Calculated properties

Calculations on a (001)-oriented film of SnSr₂ (t ≈ 10 Å, outermost Sr atoms replaced with Eu) with HISS yield a total magnetic moment per atom of 1.2 μ_B/atom.
Calculations on FeCr₂ (space group Fmmm) with PBEsol yield a total magnetic moment per atom of 0.6 μ_B/atom.
Calculations on Ca2Cu2CoO2S2 (space group I4/mmm) with BEEF-vdW (remark: doubtful) yield a total magnetic moment per atom of 0.1 μ_B/atom.
Calculations on HgNi₅ (space group Cmmm) with r²SCAN (remark: doubtful) yield a total magnetic moment per atom of 0.5 μ_B/atom.
With HISS, we obtain for Co₂Fe₈Si (space group C2/m) a total magnetic moment per atom of 2.4 μ_B/atom.
Calculations on Ni₂Pd(101̄0) (space group P3̄m1) (9.0 Å thin film) with vdW-DF2 yield a total magnetic moment per atom of 0.5 μ_B/atom.
Calculations on NiPt₄Co₄(100) (space group I4/mmm) (7.9 Å thin film) with PBEsol yield a total magnetic moment per atom of 1.1 μ_B/atom.
Calculations on Pt₅PdFe₂ (space group I4/mmm) with LDA (remark: not the ground state) yield a total magnetic moment per atom of 1.0 μ_B/atom.
Calculations on Cu2RhTi3 (space group P4/mmm) with r²SCAN yield a total magnetic moment per atom of 0.2 μ_B/atom.
With PBEsol, we obtain for FePdOTe (space group P4/nmm) a total magnetic moment per atom of 0.8 μ_B/atom.
Calculations on a (010)-oriented film of Pt₅Cr (roughly 12 angstroms thick) with HSE06 yield a total magnetic moment per atom of 0.5 μ_B/atom.
Calculations on SnVO₄(110) (space group I4₁md) (9.2 Å thin film) with r²SCAN yield a total magnetic moment per atom of 0.2 μ_B/atom.
Calculations on NbEuNaKO₅(100) (space group P4/nmm) (5.6 Å thin film) with HSEsol yield a total magnetic moment per atom of 0.7 μ_B/atom.
With PBEsol, we obtain for Ni₃Pd₃Co(112̄0) (space group R3m) (5.2 Å thin film) a total magnetic moment per atom of 0.7 μ_B/atom.
Calculations on Ni₆PdCo₂(001) (space group C2/m) (7.1 Å thin film) with LDA yield a total magnetic moment per atom of 0.9 μ_B/atom.
With HSEsol, we obtain for NiPt₂ (space group I4/mmm) a total magnetic moment per atom of 0.6 μ_B/atom.
Calculations on FeMnGe(100) (space group Pnma) (12.8 Å thin film) with PBEsol yield a total magnetic moment per atom of 1.7 μ_B/atom.
With BEEF-vdW, we obtain for Ir₃Mn(111) (space group Pm3̄m) (6.5 Å thin film) a total magnetic moment per atom of 0.7 μ_B/atom.
Calculations on NiCo₄(001) (space group Immm) (6.1 Å thin film) with PBEsol yield a total magnetic moment per atom of 1.5 μ_B/atom.
Calculations on CoFe₄Mn₆Ge (space group Amm2) with optPBE-vdW yield a total magnetic moment per atom of 1.5 μ_B/atom.
Calculations on the (001) facet of nickel metasilicate (NiSiO₃) (space group C2/c) (9.7 Å thin film) with r²SCAN yield a total magnetic moment per atom of 0.4 μ_B/atom.
Calculations on CoSrGe₂ (space group R3̄m) with vdW-DF-cx yield a total magnetic moment per atom of 0.1 μ_B/atom.
Calculations on NiNaO₆I(112̄0) (space group P312) (9.9 Å thin film) with EV93 yield a total magnetic moment per atom of 0.1 μ_B/atom.
With PBEsol+SOC, we obtain for FeRuLaSi₂(100) (space group I4̄m2) (4.1 Å thin film) a total magnetic moment per atom of 0.3 μ_B/atom.
Calculations on Co₈Ir (space group I4/mmm) with HSE06 yield a total magnetic moment per atom of 1.8 μ_B/atom.
With r²SCAN, we obtain for IrFeYSi₂(100) (space group I4̄m2) (6.0 Å thin film) a total magnetic moment per atom of 0.5 μ_B/atom.
Calculations on the (110) surface of Sc2CoGa (space group Fm-3m) (9.0 Å film) with PBEsol (remark: not the ground state) yield a total magnetic moment per atom of 0.0 μ_B/atom.
With r²SCAN, we obtain for Pt₆Fe₂V (space group Fmmm) (remark: doubtful) a total magnetic moment per atom of 0.7 μ_B/atom.
With vdW-DF, we obtain for CoMnVSi (space group F4̄3m) a total magnetic moment per atom of 0.2 μ_B/atom.
Calculations on Fe2Ir (space group C2/m) with PBEsol (remark: doubtful: it relaxed to a cell whose proportions differ from the given one's by over 8%) yield a total magnetic moment per atom of 1.5 μ_B/atom.
Calculations on NiCo₅B₂ (space group C2) with r²SCAN yield a total magnetic moment per atom of 1.0 μ_B/atom.
Calculations on Pd₂PtCo₃(100) (space group C2/m) (5.5 Å thin film) with r²SCAN yield a total magnetic moment per atom of 1.2 μ_B/atom.